First-principles data

[r²SCAN] FeNb2O6 [C2/m], (001) surface, 11.9 Å film: computed band gap = 0.81 eV [measured: bulk FeNb2O6 (columbite, Pbcn): band gap 2.08 eV (Fe2+ to Nb5+ charge transfer)]
[r2SCAN+rVV10] V3CrMn [Cmcm], (001) surface, 6.1 Å film: density of states within about 0.2 eV of the Fermi level = 1.086 states/eV per atom
[r²SCAN] Hf₂CSe MAX phase, neutral Se-on-C antisite defect, supercell of 32 atoms: mean outward shift of the defect site's first shell of neighbours = 0.231 Å, largest shift of a host atom = 0.233 Å
[r²SCAN] monoclinic Pd₆AuSb₂ [C2/m, No. 12], neutral missing Pd atom (next to 1 Au, 8 Pd and 3 Sb), 36 atoms per supercell, pure elements as reference: formation energy = 0.78 eV
[r2SCAN+SOC] cubic ordered W₀.₃₇₅Mo₀.₆₂₅ [Im3̄m, No. 229], neutral interstitial C atom, supercell of 32 atoms: density of states within about 0.4 eV of the Fermi level = 0.558 states/eV per atom
[r2SCAN+D3(BJ)] hexagonal SrHOBr [P6₃mc, No. 186], O-site N, 1 in every 8 substituted (remark: doubtful: differences from other cells or methods may come from unequal k-meshes, smearings or other settings): largest spin moment on one atom = 0.296 μB
[PET-OMat-S (machine-learned potential)] K2Mg2CuAgSe4 [P-1]: elastic Debye temperature = 150.8 K
[MACE-MPA-0 (machine-learned potential)] Sc2Cu2Bi [P4/mbm]: volume = 19.2 Å³/atom
[r2SCAN+SOC] trigonal Sr₂YS₃ [P3̄m1, No. 164], neutral missing Y atom, supercell of 24 atoms: density of states within about 0.4 eV of the Fermi level = 0.172 states/eV per atom
[r2SCAN+rVV10] CaNiIn2 [Cmcm], (001) surface, 15.0 Å film: density of states within about 0.2 eV of the Fermi level = 0.590 states/eV per atom
[r²SCAN] trigonal Fe₇Co₂ [P3̄m1, No. 164], Fe-site Au (next to 4 Co and 4 Fe), 1 in every 28 substituted: lattice constant a = 4.043 Å, lattice constant c = 7.443 Å, mean distance from the doped site to its 8 nearest neighbours = 2.550 Å, change in volume per atom = 1.814 %
[r²SCAN] tetragonal Rh₅GaS₈ [I4̄m2, No. 119], neutral missing Rh atom (6-fold site), supercell of 28 atoms: density of states within about 0.4 eV of the Fermi level = 0.416 states/eV per atom
[PBEsol] orthorhombic Al₆As₅Sb [C222, No. 21], neutral missing Al atom (next to 3 As and 1 Sb), 24 atoms per supercell, pure elements as reference: formation energy = 3.25 eV
[AM05] orthorhombic Hf₂ZrCrN₄ [Pmmm, No. 47]: density of states within about 0.4 eV of the Fermi level = 0.387 states/eV per atom, spin polarisation near the Fermi level = 12.50 %, largest spin moment on one atom = 2.553 μB
[PET-OMat-S (machine-learned potential)] tetragonal NbNi₂Zn₃ [P4/mmm, No. 123] (remark: without LO-TO splitting): highest zone-center phonon = 239 cm-1
[HSE06] tetragonal YRhAl₅ [P4/mmm, No. 123], neutral interstitial He atom, supercell of 56 atoms (remark: doubtful): density of states within about 0.4 eV of the Fermi level = 0.198 states/eV per atom
[PBEsol] tetragonal TaRuPt₂ [P4/mmm, No. 123], neutral interstitial O atom, 32 atoms per supercell, pure elements as reference: formation energy = 0.73 eV
[PET-MAD-S 1.6 (machine-learned potential)] rhombohedral Ti₂CuAl₄ [R3m, No. 160]: volume = 15.6 Å³/atom
[HSE06] K3ZrNb2O9 [P-3m1], neutral K vacancy (site 1 of 2), 30-atom cell, from the pure elements (remark: doubtful: it includes the strain energy of another functional's geometry): formation energy = 5.47 eV
[r²SCAN] tetragonal CrWMn₂Rh₁₂ [I4/mmm, No. 139]: density of states within about 0.4 eV of the Fermi level = 0.965 states/eV per atom, spin polarisation near the Fermi level = 24.91 %, largest spin moment on one atom = 3.820 μB, energy of mixing from CrMnRh6 and WMnRh6 in the P4/mmm structure = 1.176 meV/atom
[r²SCAN] tetragonal BaIn₂Ir₄Sn₄(001) [I4̄2m, No. 121], thickness t = 9.6 Å: surface energy = 1.30 J/m2
[LDA] BaPdCuGa2 [P4/nmm], (110) surface, 4.4 Å film: work function = 2.73 eV
[OFR2] Ta6W5Mo [Immm], neutral Ta vacancy (next to 2 Mo and 6 W), 24-atom cell: density of states within about 0.4 eV of the Fermi level = 0.846 states/eV per atom
[HSE06] Sc3Pt2In [P4/mmm], (101) surface, 12.6 Å film: density of states within about 0.2 eV of the Fermi level = 0.398 states/eV per atom